DFT results

According to r2SCAN, Ba2HfTiRh2P4 in C222 has a volumetric mass density of 6.420 g/cm^3, an average nearest-neighbor distance of 2.633 Å, an a-axis length of 5.667 Å, a unit-cell edge length b of 13.38 Å, a cell length c of 5.666 Å and a Ti–neighbour distance averaged over the 4 closest atoms of 2.425 Å.
According to r2SCAN, K3ZnF6 in P-1 (biaxially strained by +3% in the (001) plane) has an a-axis length of 6.168 Å, a unit-cell edge length b of 6.175 Å, a cell length c of 6.014 Å, a volumetric mass density of 3.012 g/cm^3, an average nearest-neighbor distance of 2.138 Å and a shortest F nearest-neighbour distance of 1.929 Å.